Simulation summary

formula & symmetry & case & functional & result \\
\hline
orthorhombic B2Ru & - & biaxially strained by -1% in the (100) plane & vdW-DF-cx & density of states within about 0.2 eV of the Fermi level 0.228 states/eV per atom; energy relative to the unstrained cell 3.852 meV/atom; mean in-plane stress, positive in tension -6.663 GPa \\
η-AuSn4 & Ccce & (010)-plane biaxial strain: +1.6%, cell clamped out of plane & DFT-PBEsol & density of states within about 0.2 eV of the Fermi level 0.469 states/eV per atom; energy relative to the unstrained cell 5.258 meV/atom; mean in-plane stress, positive in tension 2.047 GPa \\
C2Nb2Ta & Immm & - & DFT-PBEsol & density of states within about 0.2 eV of the Fermi level 0.360 states/eV per atom; shear modulus (Hill average) 144.8 GPa; Young's modulus (Hill average) 363.8 GPa; Drude plasma energy (mean over directions) 4.499 eV; resistivity times mean free path, ρλ (mean over directions) 13.94 10⁻¹⁶ Ω m²; Poisson's ratio (Hill average) 0.257 \\
AgAuNa2Te2 & P-6m2 & - & WC & density of states within about 0.2 eV of the Fermi level 0.028 states/eV per atom \\
CaCuYZn & F-43m & - & SG4 & density of states within about 0.2 eV of the Fermi level 0.631 states/eV per atom; mean Fermi velocity 4.687 10⁵ m/s; Drude plasma energy (mean over directions) 4.520 eV; resistivity times mean free path, ρλ (mean over directions) 13.30 10⁻¹⁶ Ω m² \\
InIr2Y2 & Immm & (100)-plane biaxial strain: +3%, cell clamped out of plane & SCAN & density of states within about 0.2 eV of the Fermi level 0.711 states/eV per atom \\
Cr3Hf2Mn & R-3m & uniaxial [11-20] strain of +3.6%, laterally clamped & HISS & density of states within about 0.2 eV of the Fermi level 0.382 states/eV per atom; energy relative to the unstrained cell 15.03 meV/atom; uniaxial stress, positive in tension 9.584 GPa \\
AgInSe2 & R3m & - & DFT-r2SCAN & density of states within about 0.2 eV of the Fermi level 0.156 states/eV per atom; mean Fermi velocity 2.850 10⁵ m/s; energy relative to the I-42d structure 83.35 meV/atom \\
ZnHfPtPd & F-43m & - & vdW-DF-cx & density of states within about 0.2 eV of the Fermi level 0.508 states/eV per atom; mean Fermi velocity 5.792 10⁵ m/s \\
NV6 & P-31m & lattice fixed to that of Mn6N & DFT-PBEsol & density of states within about 0.2 eV of the Fermi level 1.237 states/eV per atom \\
GaNb & Cmmm & - & DFT-PBEsol & density of states within about 0.2 eV of the Fermi level 0.452 states/eV per atom; mean Fermi velocity 5.353 10⁵ m/s; shear modulus (Hill average) 58.46 GPa; Young's modulus (Hill average) 156.1 GPa; Drude plasma energy (mean over directions) 5.642 eV; resistivity times mean free path, ρλ (mean over directions) 10.39 10⁻¹⁶ Ω m² \\
ScZnNiIn & F-43m & - & BLYP & density of states within about 0.2 eV of the Fermi level 0.551 states/eV per atom; mean Fermi velocity 4.385 10⁵ m/s \\
AgInSc2 & P4/mmm & lattice fixed to that of MgSc2In & DFT (LDA) & density of states within about 0.2 eV of the Fermi level 1.230 states/eV per atom; mean Fermi velocity 2.834 10⁵ m/s \\
Ca2Sn3 & Immm & - & DFT-r2SCAN & density of states within about 0.2 eV of the Fermi level 0.496 states/eV per atom; Drude plasma energy (mean over directions) 5.749 eV; resistivity times mean free path, ρλ (mean over directions) 14.57 10⁻¹⁶ Ω m² \\
Ag3Ca2 & Immm & - & optB88-vdW & density of states within about 0.2 eV of the Fermi level 0.461 states/eV per atom \\
Ti2N2Se & P-3m1 & on the lattice of Hf2N2Se & vdW-DF2 & density of states within about 0.2 eV of the Fermi level 0.301 states/eV per atom \\